Q: What does r2SCAN give for La3HgO2 (C2/m) (remark: the magnetic order is undecided)?
A: The magnetic moment is 0.01 Bohr magnetons per atom.

Q: What does r2SCAN give for Mg2CdTeSe2 (No. 36)?
A: The magnetic moment is 0.00 Bohr magnetons per atom.

Task: estimate the isotropic Eliashberg theory in r²SCAN result for Ti2BN (No. 63).
Answer: superconducting T_c within the isotropic approximation to Eliashberg theory 0.3 K

Task: estimate the HSE06 result for LiAlSi (F-43m).
Answer: calculated bandgap 0.48 eV

Q: What does r²SCAN, harmonic give for La2Cu15Al2 (R-3m)?
A: The min ω_opt(Γ) (r2SCAN, < 0 if imaginary) is 49 cm⁻¹, the highest zone-centre mode frequency from r²SCAN, neglecting LO–TO splitting is 351 cm⁻¹, the min. cell-doubling phonon freq. (r2SCAN, imaginary as negative) is 44 cm⁻¹, the largest-magnitude imaginary frequency in the r2SCAN phonon spectrum (shown as negative, 0 if none) is 0 cm⁻¹, the highest r2SCAN phonon frequency is 354 cm⁻¹ and the average phonon frequency (r2SCAN) is 155 cm⁻¹.

Task: estimate the isotropic Eliashberg theory in r²SCAN result for Pr3Pt4 (R-3).
Answer: T_c (iso. Eliashberg, r2SCAN) 0.1 K

Task: estimate the r2SCAN result for Ni2PdSi4 (No. 12).
Answer: shear modulus G 74 GPa and tensile modulus 193 GPa

Q: What does r2SCAN give for a (51-1)-oriented surface of Ni5Ru2 (No. 15)?
A: The specific surface energy is 2.35 J m-2.

Task: estimate the r2SCAN result for hexagonal perovskite Ba5Ta4O15.
Answer: magnetic moment 0.00 Bohr magnetons per atom

Task: estimate the r²SCAN+rVV10 result for BaLa3Te4 (No. 166).
Answer: crystallographic density D_x 6.20 g/cm3, energy above the lowest-energy combination of other phases 13 meV/atom, E_coh 5.01 eV/atom and total density of states (TDOS) at E_F 0.58 per eV per atom

Task: estimate the r²SCAN, from the optical spectrum result for CuV2Te4 (No. 12).
Answer: Drude plasma energy ħω_p 2.68 eV

Task: estimate the r²SCAN+rVV10 result for In2Te (No. 166).
Answer: cell volume per atom 30.2 Å³ per atom

Q: What does r2SCAN give for Tb3Ag3Ga8 (No. 71) (remark: 4f levels left out)?
A: The calculated bandgap is 0.00 eV.

Task: estimate the Boltzmann equation in r²SCAN, with Sn's mass set to 47.9 result for Ca2TiSnSi2O10 (No. 2) (temperature: 300, mass of: Sn, mass: 47.9).
Answer: wave-like tunneling fraction of the lattice thermal conductivity at 300 K from the Boltzmann transport equation in r2SCAN with the mass of one element altered 22.00 %, four-phonon contribution to the total scattering rate of heat-carrying phonons at 300 K with one element's mass modified (BTE, r2SCAN) 15.0 %, phonon MFP at 50% κ_L accumulation at 300 K from the r2SCAN BTE with the atomic mass of one element modified 3.9 nm, r2SCAN phonon thermal conductivity in the a direction at 300 K from Boltzmann transport theory with one element's mass artificially altered 3.37 W m⁻¹ K⁻¹, b-direction κ_ph at 300 K from the Peierls–Boltzmann equation at the r²SCAN level, with one element assigned a different atomic mass 3.62 W m⁻¹ K⁻¹ and lattice thermal conductivity along the c axis at 300 K (BTE, r2SCAN, one element's mass modified) 2.52 W m⁻¹ K⁻¹

Q: What does HSEsol give for cesium telluride (No. 62)?
A: The calculated bandgap is 2.56 eV.
Experiment gives it a band gap of 3.2 eV (p-type).

Task: estimate the r²SCAN with independent particles and HSE06's gap, where absorption reaches 1 per μm result for Ca3Sn2O7 (Cmc21) (remark: by direct transitions alone, 0.20 eV above the indirect gap).
Answer: photon energy at which the absorption coefficient reaches 1 μm⁻¹ 4.70 eV

Task: estimate the r2SCAN result for Ir7Zn5B3 (No. 51).
Answer: magnetic moment 0.00 Bohr magnetons per atom

Task: estimate the r²SCAN+U+rVV10 result for Mn3WO6 (R-3) (remark: the magnetic order is undecided).
Answer: magnetic moment 0.00 Bohr magnetons per atom

Q: What does HSE06 give for HgGe(PO4)2 (No. 12)?
A: The electronic contribution to the dielectric constant is 2.82, the lowest optical phonon frequency at Γ is 63 cm⁻¹ and the frequency of the highest optical mode at the Γ point (LO–TO splitting included) is 1238 cm⁻¹.

Task: estimate the r2SCAN result for a (103)-oriented surface of TiVW2 (No. 71).
Answer: specific surface energy 3.03 J m-2

Q: What does r²SCANh give for KTaS5 (P21/c)?
A: The calculated bandgap is 2.39 eV.

Task: estimate the r²SCAN with the gap of HSE06, with independent particles result for Cu2MgSnTe4 (No. 121).
Answer: imaginary refractive index k of the film at 248 nm 1.87 and Re(ñ) of the film at 248 nm 2.50

Task: estimate the r²SCAN+rVV10 result for InGe2Sb (I-42d).
Answer: minimum Grüneisen parameter of zone-center modes above 50 cm⁻¹ -0.35, mode Grüneisen parameter of the highest-frequency zone-center phonon 1.16, pressure derivative of the highest Raman-active phonon frequency 5.07 cm⁻¹ per GPa, pressure derivative of the highest zone-centre vibrational frequency 5.07 cm⁻¹ per GPa, maximum phonon frequency ω_max at the Gamma point (no NAC) 231 cm⁻¹ and bulk modulus B under hydrostatic conditions 53 GPa

Task: estimate the r²SCAN+rVV10 result for rhombohedral C60 polymer (carbon).
Answer: magnetic moment 0.00 Bohr magnetons per atom